Calculated properties

Formula	Case	Method	Remark	Result
amorphous InGaZnO₄	O atom (bonded to 3 In and 1 Zn; 2.76 Å from the defect) at an O vacancy holding two H (charge 0; as two H on metals; the missing O was bonded to 3 In and 1 Zn; nearest metals In at 2.1 Å, In at 2.3 Å, Zn at 2.3 Å, In at 2.4 Å and Zn at 2.9 Å)	HSE06 on r2SCAN geometries	such values missed their lab check; a learned potential made the glass; includes a lasting rearrangement of the glass	C_Q(¹⁷O) 1.67 MHz
SiH₂SiH₂/IrSi(011), Si-terminated, axes b < a < c	-	optB88-vdW//rev-vdW-DF2	the same calculation in rev-vdW-DF2 missed its lab check; an adsorbate has partly split; a pose with a barely broken bond is lower; some starts fell apart, so it may be short-lived	formation energy relative to SiH₄(g) and H₂(g) -1.63 eV
tetragonal (P42/nmc) HfO2 with Sm on 18.8% of the cation sites and compensating vacancies on 4.69% of the O sites	stress-free, one quasi-random Hf26Sm6O61 cell	PBEsol	not checked against measurements; the tetragonal cell is distorted, and is tetragonal only on average; the cell is held, and may deform if free; nearer to cubic than to tetragonal	mean high-frequency relative permittivity 5.03
Co-segregated Mo(001)/TiN(001) coincidence interface	1 solute per 0.79 nm², 8:9 surface unit cell match, twist angle 45°, TiN strain -0.7% and -0.7%	r2SCAN	not checked against measurements; an idealized interface, with no sites tried inside the TiN	surface segregation energy, substitutional solute in bulk Mo to the Mo fracture surface, negative if bound -1.03 eV